Computed values

compound & symmetry & case & measured & functional & result \\
\hline
ZrI2 & R-3m, rhombohedral & temperature: 600, bands: hse06, carriers: electrons, doping: 19 & - & phonons at Γ and the response to a field (r2SCAN+rVV10) & DC dielectric constant specified in the AMSET settings 11.4; effective polar phonon energy 28 meV \\
ordered Ca2Ge0.5Si0.5(100) slab & Cmmm, orthorhombic & - & - & r2SCAN meta-GGA & E_surf 0.56 J/m2 \\
ZrNb9(100) slab & P4/m, tetragonal & - & - & r2SCAN meta-GGA & E_surf 2.15 J/m2 \\
Be2SiO4 & R-3, rhombohedral & - & linear thermal expansion coefficient 6.4 10⁻⁶/K (phenakite, along c, mean up to 690 C) & a learned potential, quasi-harmonic to first order, on a structure that the potential relaxed and DFT didn't & axial thermal expansivity (1/c)(dc/dT) at 300 K from an ML potential 3.4 10⁻⁶/K \\
Cs2CdGeTe4 & I-42m & - & - & r2SCAN+rVV10 & net spin moment 0.00 μ_B/atom \\
Bi2HfTiO7 & Imma, orthorhombic & - & - & HSE06 hybrid DFT & computed energy band gap 3.82 eV \\
IrPTe & Pca21 & - & - & HSE06 hybrid DFT & computed E_g (direct) 2.13 eV; mass per unit volume 10.59 g cm⁻³; energy relative to competing phases -23 meV atom⁻¹ \\
Ag3Au2 & I4/mmm, tetragonal & - & - & r2SCAN+rVV10 & spin polarization of the current (negative for minority spin) 0.00 %; √⟨v_F²⟩ 13.24 10⁵ m/s; minimum directional plasma frequency 7.82 eV; resistivity × mean free path (ρλ) 9.6 10⁻¹⁶ Ω m²; best-axis resistivity scaling figure of merit ρ_0 × λ 8.9 10⁻¹⁶ Ω m²; ρλ along the worst axis 11.6 10⁻¹⁶ Ω m² \\